Computed values

Compound & Space group & Case & Method & Remark & Result & observed \\
\hline
AlSbV & P3₁12, #151 & - & AM05 & - & density of electronic states g(E) within roughly 0.4 eV on either side of the Fermi level 0.652 states/eV per atom; spin polarisation of the electronic states near the Fermi level 3.16 %; max. atomic spin moment ms 0.143 Bohr magnetons & - \\
BGaNSb (112̄0) & R3m, #160 & 7.0 Å film & PBE & doubtful: it includes the strain energy of another functional's geometry & surface energy per unit area 0.3 J m-2 & - \\
SrGaGe & P-6m2 & - & PBEsol+D3(BJ) & - & density of electronic states g(E) within roughly 0.4 eV on either side of the Fermi level 0.405 states/eV per atom & - \\
In₅P₃Sb₂ & Cm, #8 & - & PBE & - & mean atomic volume 31 A^3/atom & - \\
orthorhombic calcium hydride & - & - & PBEsol & doubtful: it includes the strain energy of another functional's geometry & ΔHf -0.6 eV atom⁻¹ & formation enthalpy -186.2 kJ/mol (298 K) \\
BaPPt & P2₁3, #198 & - & LDA & - & density of electronic states g(E) within roughly 0.4 eV on either side of the Fermi level 0.395 states/eV per atom & - \\
NbO₄W & Cm, #8 & ultrathin sheet, 1 layer & PBE+D3(BJ) & - & average nearest-neighbour interatomic distance 2.036 Å; geometric thickness (center to center of the outermost atoms) 2.400 Å; a-axis length 2.892 Å; unit-cell edge length b 5.030 Å & - \\
t-zirconia & - & neutral O vacancy, 24-atom cell, O-rich & r2SCAN & - & formation energy E_f 6.4 eV & - \\
Ag₃Sn (100) & Pmmn, #59 & 9.5 Å film & PET-OMat-S (machine-learned potential) & - & surface energy per unit area 0.5 J m-2 & - \\
C & - & sheet & HSEsol & doubtful & work function Φ 4.4 eV & - \\
Ag₃Pb₂SiY₃ & P6̄2m, #189 & - & PET-MAD-S 1.6 (machine-learned potential) & - & C44 51.04 GPa; maximum phonon frequency at Γ (simulation cell) 234.9 cm-1; E_mix (ref. YAgPb and YAgSi, both P6̄2m) 29.61 meV atom⁻¹; Hill-averaged Poisson ratio 0.271; longitudinal sound speed in the polycrystalline material 4.001 km/s; polycrystalline shear wave velocity 2.244 km/s & - \\
HfO₈Zr₃ & Pmm2, #25 & neutral O vacancy (site 3 of 6), 24-atom cell & PBEsol & - & maximum displacement of a host atom from its unrelaxed position 0.094 Å & - \\
Au4Al5Zn3 & P-42m & neutral Au-on-Zn antisite (next to 2 Al, 4 Au and 4 Zn), 24-atom cell, from the pure elements & MACE-MPA-0 (machine-learned potential) & - & formation energy E_f 0.3 eV & - \\
Ge₂S₅Sc₂ & P3̄m1, #164 & ultrathin sheet, 2 layers & rev-vdW-DF2 & - & VBM depth below vacuum 6.2 eV & - \\
AlInO₃ (010) & Cc, #9 & 12.3 Å film & PBEsol+D3(BJ) & doubtful: it includes the strain energy of another functional's geometry & surface energy per unit area 1.5 J m-2 & - \\
ClCsFRb & P4mm, #99 & - & PBE & - & ΔHf -2.3 eV atom⁻¹ & - \\
NbO₈TaVW & Pm, #6 & - & LDA & - & mean atomic volume 11 A^3/atom & - \\
AgHg₂InY₄ (112̄0) & R3̄m, #166 & 10.3 Å film & r²SCAN+rVV10 & doubtful: it includes the strain energy of another functional's geometry & surface energy per unit area 1.2 J m-2 & - \\
Co₃Fe₂Ni₃ & P4̄m2, #115 & - & EAM (force field) & - & C44 107.3 GPa; Hill-averaged Poisson ratio 0.333 & - \\
HfSeTe & P3m1, #156 & - & rev-vdW-DF2 & - & theoretical bandgap 0.0 eV & - \\
Cd₃Hg₃SSe₅ & P3m1, #156 & Br-for-Se substitution (site 3 of 5), 1 in 15 & r2SCAN & - & a-axis length 4.355 Å; unit cell dimension c 21.33 Å; average distance from the dopant site to its 4 nearest neighbors 2.928 Å; relative change in volume per atom 1.648 % & - \\
ClFPb & Pmmn, #59 & Se-for-F substitution, under -2% of biaxial strain in the (100) plane, 1 in 8 & PBEsol & - & total spin moment ms of the cell 0.930 Bohr magnetons; max. atomic spin moment ms 0.357 Bohr magnetons & - \\
AgMg₂Zn & Fm3̄m, #225 & - & PBE & - & a-axis length 6.639 Å & - \\
GeO₄Si (001) & P4̄2₁m, #113 & 5.6 Å film & HSE06 & - & VBM depth below vacuum 9.4 eV & - \\